formula & symmetry & theory & mean interband ε″ (800–2500 nm) \\
\hline
orthorhombic Ti$_2$NiPd$_6$ intermetallic & Fmmm, No. 69 & DFT-r2SCAN & 43 \\
CeRu₂P₂ & I4/mmm & DFT-r2SCAN & 28 \\
La3RhGa3Sn2 & P-62m & DFT-r2SCAN & 25 \\
InZr4N3 & P63/mmc & DFT-r2SCAN & 48 \\
monoclinic Y$_4$InTe$_2$Se & P2/m, No. 10 & r2SCAN+rVV10 & 16 \\
orthorhombic TiAl intermetallic & Pnma, No. 62 & DFT-r2SCAN & 34 \\
orthorhombic BaPdPt intermetallic & Imma, No. 74 & DFT-r2SCAN & 20 \\
tetragonal yttrium scandium phosphide (YScP) & I4/mmm, No. 139 & DFT-r2SCAN & 16 \\
tetragonal palladium aluminum antimonide (Pd$_{12}$Al$_3$Sb) & P4/mmm, No. 123 & DFT-r2SCAN & 38 \\
trigonal praseodymium aluminum silicide (Pr$_3$Al$_4$Si$_6$) & P$\bar{3}$m1, No. 164 & DFT-r2SCAN & 23 \\
orthorhombic PtSn intermetallic & Pnma, No. 62 & DFT-r2SCAN & 29 \\
tetragonal hafnium antimonide (HfSb$_2$) & P4/nmm, No. 129 & DFT-r2SCAN & 16 \\
tetragonal Co$_2$CrGa intermetallic & P4/mmm, No. 123 & DFT-r2SCAN & 27 \\
orthorhombic barium tin germanide (Ba$_2$SnGe$_2$) & Cmmm, No. 65 & DFT-r2SCAN & 22 \\
La2Cu4GaSi3 & P-4m2 & DFT-r2SCAN & 23 \\
SrZr2Pt2 & I4/mmm & DFT-r2SCAN & 28 \\
tetragonal Ni$_4$IrPd$_3$ intermetallic & I4/mmm, No. 139 & DFT-r2SCAN & 59 \\
MnP-type WP & Pnma & DFT-r2SCAN & 33 \\
Ir2ZrAl & P4/mmm & DFT-r2SCAN & 9.9 \\
BaRh2GaP & I4mm & DFT-r2SCAN & 21 \\
monoclinic ordered YSn$_{0.5}$Si$_{0.5}$ & P2$_1$/m, No. 11 & DFT-r2SCAN & 18 \\
monoclinic cesium palladium thorium telluride (Cs$_2$Pd$_2$ThTe$_4$) & C2/m, No. 12 & r2SCAN+rVV10 & 4.7 \\
tetragonal lanthanum silver gold germanide (La$_2$AgAu$_3$Ge$_4$) & P$\bar{4}$m2, No. 115 & DFT-r2SCAN & 32 \\
orthorhombic tantalum nickel telluride (TaNiTe$_5$) & Cmcm, No. 63 & r2SCAN+rVV10 & 25 \\